| Compound | System | Functional | Remark | Result |
|---|---|---|---|---|
| bare bixbyite Y2O3(111) | Cl atom (bonded to Mo, and to Y of the surface; Cl-Mo 2.67 Å, Cl-surface Y 2.77 Å) of intact adsorbed MoO2Cl2, coverage 0.52 per nm² | PBEsol ΔSCF on r²SCAN+rVV10 geometries | not checked against measurements; partly dissociated, with a bond stretched by over 18%; at best metastable, as a reacted form is lower | Cl 2p3/2 core-level shift (CLS) from the line of Cl bound to Mo in gas-phase MoO<sub>2</sub>Cl<sub>2</sub> -3.13 eV |
| clean α-Al<sub>2</sub>O<sub>3</sub>(0001) | Cl atom (in Cl4Nb; bonded to Nb; one of 2 alike) of reacted NbCl5 (split into Cl4Nb (on Al and O) and Cl (on Al)), coverage 0.73 per nm² | r²SCAN ΔSCF on r²SCAN+rVV10 geometries | not checked against measurements; other products may be lower | ΔBE Cl 2p3/2 vs. gaseous NbCl<sub>5</sub> reference averaged over 5 Cl atoms bonded to Nb -2.25 eV; ΔE<sub>IS</sub>(Cl 2p3/2) relative to Cl bonded to Nb in gaseous NbCl<sub>5</sub>, averaged over 5 such Cl atoms -1.21 eV; final-state component of the Cl 2p3/2 core-level shift (CLS) vs. Cl bonded to Nb in gas-phase NbCl<sub>5</sub>, mean of 5 such atoms -1.04 eV |
| TiN(100) (clean surface) | Cl atom (in Cl2Ti; bonded to Ti, and to Ti of the surface; one of 2 alike) of the adsorbed product of the step TiCl3* → TiCl2* + Cl* (earlier: TiCl4 dissociates at its bond to Cl), coverage 0.86 per nm² | r²SCAN ΔSCF on r²SCAN+rVV10 geometries | not checked against measurements; the product may have lower forms | ΔBE(Cl 2p3/2) vs. Cl bonded to Ti in TiCl<sub>4</sub>(g) (adsorbate-free surface work function Φ added) -3.90 eV; Cl 2p3/2 BE shift, initial-state part (adsorbate-free surface WF added, reference: Cl bonded to Ti in gas-phase TiCl<sub>4</sub>) -1.89 eV; electronic relaxation part of the work-function-corrected chlorine 2p3/2 XPS shift vs. Cl attached to Ti in TiCl<sub>4</sub> vapour (Φ of the adsorbate-free surface added) -2.01 eV |
| HfO<sub>2</sub>(-111) (monoclinic, clean surface) | Cl atom (bonded to 2 Hf of the surface) of reacted SiH3Cl (split into SiH3 (on O) and Cl (on Hf)), coverage 0.76 per nm² | r²SCAN ΔSCF on r²SCAN+rVV10 geometries | not checked against measurements; other products may be lower | Cl 2p3/2 core-level shift (CLS) from the line of Cl bound to Si in gas-phase SiH<sub>3</sub>Cl -2.85 eV; Cl 2p3/2 CLS in the initial-state approximation, relative to Cl bonded to Si in isolated SiH<sub>3</sub>Cl molecules -0.93 eV; final-state contribution to the Cl 2p3/2 core-level shift relative to Cl bonded to Si in gas-phase SiH<sub>3</sub>Cl -1.92 eV |
| surface-fluorinated bixbyite In<sub>2</sub>O<sub>3</sub>(111) (3.4 F_br/nm²) | Cl atom (bonded to In of the surface) of reacted HCl (split into Cl (on In) and H (on O)), coverage 0.56 per nm² | HSE06 ΔSCF on r²SCAN+rVV10 geometries | not checked against measurements; other products may be lower | Cl 2p3/2 core-level shift (CLS) from the line of Cl bound to H in gas-phase HCl -3.47 eV |
| α-cristobalite SiO<sub>2</sub>(101) slab carrying 4.9 NH<sub>2</sub> per nm² of surface | Cl atom (in Cl5Si2; bonded to Si; one of 5 alike) of the adsorbed product of the step N-H* + Si2Cl6 → N-Si(SiCl3)Cl2* + HCl (SiCl3 = trichlorosilyl), coverage 0.61 per nm² | r²SCAN ΔSCF on r²SCAN+rVV10 geometries | not checked against measurements; one of several forms of this termination; the surface is metastable, as it has a lower form; the product may have lower forms | Cl 2p3/2 core-level shift (CLS) from the line of Cl bound to Si in gas-phase Si<sub>2</sub>Cl<sub>6</sub> -1.55 eV; Cl 2p3/2 CLS in the initial-state approximation, relative to Cl bonded to Si in isolated Si<sub>2</sub>Cl<sub>6</sub> molecules -0.95 eV; final-state contribution to the Cl 2p3/2 core-level shift relative to Cl bonded to Si in gas-phase Si<sub>2</sub>Cl<sub>6</sub> -0.60 eV |
| ZrO<sub>2</sub>(-111) (monoclinic, clean surface) | Cl atom (in C2H6ClSi; bonded to Si, and to Zr of the surface) of reacted SiMe2Cl2 (split into C2H6ClSi (on O and Zr) and Cl (on Zr)), coverage 0.75 per nm² | r²SCAN ΔSCF on r²SCAN+rVV10 geometries | not checked against measurements; other products may be lower | core-level Cl 2p3/2 binding-energy shift (relative to Cl bonded to Si in gaseous SiMe2Cl2) -0.78 eV; initial-state part of the Cl 2p3/2 shift (relative to Cl bonded to Si in gaseous SiMe2Cl2) 0.55 eV; final-state (screening) part of the Cl 2p3/2 shift (relative to Cl bonded to Si in gaseous SiMe2Cl2) -1.33 eV |
| clean CoSi<sub>2</sub>(111) surface with Si–Co–Si trilayer termination | Cl atom (in Cl2MoO; bonded to Mo) of reacted MoOCl4 (split into Cl2MoO (on Co and Si), Cl (on Si) and Cl (on Co and Si)), coverage 0.91 per nm² | RPBE ΔSCF on r²SCAN+rVV10 geometries | not checked against measurements; other products may be lower | ΔBE(Cl 2p3/2) vs. Cl bonded to Mo in MoOCl<sub>4</sub>(g) (adsorbate-free surface work function Φ added) -2.81 eV |
| bare (101) surface of anatase TiO<sub>2</sub> | Cl atom (bonded to Mo, and to Ti of the surface; Cl-Mo 2.86 Å, Cl-surface Ti 2.39 Å) of intact adsorbed MoOCl4, coverage 0.86 per nm² | PBEsol ΔSCF on r²SCAN+rVV10 geometries | not checked against measurements; partly dissociated, with a bond stretched by over 18%; at best metastable, as a reacted form is lower | Cl 2p3/2 core-level shift (CLS) from the line of Cl bound to Mo in gas-phase MoOCl<sub>4</sub> -2.46 eV |
| hydroxylated wurtzite ZnO(0001) with a bridging OH density of 5.6 × 10¹⁴ cm⁻² | Cl atom (in AlCl2; bonded to Al) of reacted AlCl3 (split into AlCl2 (on O and Zn) and Cl (on Zn)), coverage 0.92 per nm² | PBEsol ΔSCF on r²SCAN+rVV10 geometries | not checked against measurements; the slab has an unscreened polarization field; other products may be lower | Cl 2p3/2 core-level shift (CLS) from the line of Cl bound to Al in gas-phase AlCl<sub>3</sub> -4.04 eV |
| GaN(10-10) slab with each top Ga terminated by a single NH<sub>2</sub> and each top N by a single H | Cl atom (bonded to Hf; one of 2 alike) of intact adsorbed HfCl4, coverage 1.01 per nm² | PBEsol ΔSCF on r²SCAN+rVV10 geometries | not checked against measurements | Cl 2p3/2 core-level shift (CLS) from the line of Cl bound to Hf in gas-phase HfCl<sub>4</sub> -3.60 eV |
| AlN(0001) with H<sub>2</sub>O adsorbed on a quarter of the first-layer Al atoms and OH on all the others | Cl atom (bonded to Si; accepting 2 H bonds from O; one of 2 alike) of intact adsorbed SiH2Cl2, coverage 1.00 per nm² | HSE06 ΔSCF on r²SCAN+rVV10 geometries | not checked against measurements; the slab has an unscreened polarization field; the surface is metastable, as it has a lower form; at best metastable, as a reacted form is lower; a bond of the surface opens | Cl 2p3/2 core-level shift (CLS) from the line of Cl bound to Si in gas-phase SiH<sub>2</sub>Cl<sub>2</sub> -3.31 eV |
| unterminated 4H-SiC(11-20) surface | Cl atom (bonded to Si of the surface) of reacted BCl3 (split into BCl2 (on C and Si) and Cl (on Si)), coverage 0.93 per nm² | PBEsol ΔSCF on r²SCAN+rVV10 geometries | not checked against measurements; other products may be lower | Cl 2p3/2 core-level shift (CLS) from the line of Cl bound to B in gas-phase BCl<sub>3</sub> -2.66 eV |
| uncovered (0001) face of cobalt | Cl atom (in Cl3Ti; bonded to Ti, and to Co of the surface; one of 3 alike) of the adsorbed product of the step TiCl4 → TiCl3* + Cl*, coverage 1.19 per nm² | PBEsol ΔSCF on r²SCAN+rVV10 geometries | not checked against measurements; the product may have lower forms | ΔBE(Cl 2p3/2) vs. Cl bonded to Ti in TiCl<sub>4</sub>(g) (adsorbate-free surface work function Φ added) -2.20 eV |
| uncovered (110) face of copper | Cl atom (bonded to 2 Cu of the surface) of the adsorbed product of the step MoO2Cl2 → MoO2Cl* + Cl*, coverage 0.93 per nm² | RPBE ΔSCF on r²SCAN+rVV10 geometries | not checked against measurements; not fully relaxed in its magnetic state; the product may have lower forms | ΔBE(Cl 2p3/2) vs. Cl bonded to Mo in MoO<sub>2</sub>Cl<sub>2</sub>(g) (adsorbate-free surface work function Φ added) -4.04 eV |
| H/Si(100)-(2×1) (1 ML, one H per dimer atom) | Cl atom (bonded to Ta; Cl-Ta 2.25 Å) of intact adsorbed TaCl5, coverage 0.85 per nm² | r²SCAN ΔSCF on r²SCAN+rVV10 geometries | not checked against measurements | ΔBE Cl 2p3/2 vs. gaseous TaCl<sub>5</sub> reference averaged over 5 Cl atoms bonded to Ta -1.39 eV; ΔE<sub>IS</sub>(Cl 2p3/2) relative to Cl bonded to Ta in gaseous TaCl<sub>5</sub>, averaged over 5 such Cl atoms -0.03 eV; final-state component of the Cl 2p3/2 core-level shift (CLS) vs. Cl bonded to Ta in gas-phase TaCl<sub>5</sub>, mean of 5 such atoms -1.36 eV |
| bare β-Si<sub>3</sub>N<sub>4</sub> (0001) surface | Cl atom (bonded to Ta; Cl-Ta 2.30 Å) of intact adsorbed TaCl5, coverage 0.67 per nm² | HSE06 ΔSCF on r²SCAN+rVV10 geometries | not checked against measurements; the surface is metastable, as it has a lower form; partly dissociated, with a bond stretched by over 18%; less sure, as electrons probably drifted into a level that the hole pulls down | ΔBE Cl 2p3/2 vs. gaseous TaCl<sub>5</sub> reference averaged over 5 Cl atoms bonded to Ta -0.71 eV |
| uncovered (111) face of silver | Cl atom (in ClMoO2; bonded to Mo) of the adsorbed product of the step MoO2Cl2 → MoO2Cl* + Cl*, coverage 0.87 per nm² | RPBE ΔSCF on r²SCAN+rVV10 geometries | not checked against measurements; the product may have lower forms | ΔBE(Cl 2p3/2) vs. Cl bonded to Mo in MoO<sub>2</sub>Cl<sub>2</sub>(g) (adsorbate-free surface work function Φ added) -3.59 eV |
| uncovered (111) face of palladium | Cl atom (bonded to 3 Pd of the surface) of reacted SiCl4 (split into Cl3Si (on Pd) and Cl (on Pd)), coverage 0.95 per nm² | PBEsol ΔSCF on r²SCAN+rVV10 geometries | not checked against measurements; other products may be lower | ΔBE(Cl 2p3/2) vs. Cl bonded to Si in SiCl<sub>4</sub>(g) (adsorbate-free surface work function Φ added) -3.15 eV |
| gaseous carbon tetrachloride (CCl4) | Cl atom (bonded to C; one of 4 alike), isolated molecule | all-electron r²SCAN ΔSCF on r²SCAN+rVV10 geometries | - | Cl 2p3/2 core-level shift (CLS) from the line of Cl bound to H in gas-phase HCl -0.48 eV |
| InAs(110) (clean surface) | Cl atom (in Cl3Ti; bonded to Ti; one of 3 alike) of the adsorbed product of the step TiCl4 → TiCl3* + Cl*, coverage 0.64 per nm² | PBEsol ΔSCF on r²SCAN+rVV10 geometries | not checked against measurements; the product may have lower forms | Cl 2p3/2 core-level shift (CLS) from the line of Cl bound to Ti in gas-phase TiCl<sub>4</sub> -1.91 eV |